DFT results

AlSb3Nb4O16 (space group P1, triclinic)
functional: r2SCAN50+SOC
remark: doubtful: the cell isn't fully relaxed
average volume per atom: 14.0 Å^3/atom

LaPbO2Cl (space group P2_1/m, monoclinic)
functional: DFT (r2SCAN)
average volume per atom: 22.7 Å^3/atom